GW (G₀W₀@LDA) run on CsICl₂ (R3̄m, No. 166) finished: theoretical band gap = 4.04 eV
DFT (PBEsol) run on CdCaLi₄Ge₂ (R3̄m, No. 166), under biaxial strain of -1% in the (0001) plane finished: density of states within about 0.2 eV of the Fermi level = 0.243 states/eV per atom
Stillinger-Weber (force field) run on GaN, under biaxial strain of +2.4% in the (0001) plane finished: energy relative to the unstrained cell = 16.54 meV/atom, mean in-plane stress, positive in tension = 9.399 GPa
SevenNet-0 (machine-learned potential) run on SnTi₂PbO₆ (R32, No. 155) (remark: without LO-TO splitting) finished: highest zone-center phonon = 748 cm⁻¹
PW91 run on Ge₂Sc₂STe₄ (Cm, No. 8) finished: theoretical smallest direct gap = 0.623 eV
r2SCAN+D3(BJ) run on GaInSSe (R3m, No. 160), uniaxial strain ε = -1.5% along [112̄0] finished: hole mass (harmonic mean over directions) = 0.345 m_e, energy relative to the unstrained cell = 1.560 meV/atom, uniaxial stress, positive in tension = -1.288 GPa
DFT (PBEsol) run on ordered In₀.₅Ga₀.₅Se, two-dimensional structure, both in-plane lattice constants changed by +2.4% (remark: doubtful) finished: ionization energy = 5.91 eV
r2SCAN meta-GGA run on Ti₂HfBaO₇ (Imma, No. 74), at 4 gigapascals (remark: doubtful: the result may have an error that comes from the set-up or the analysis) finished: hole mass (harmonic mean over directions) = 0.712 m_e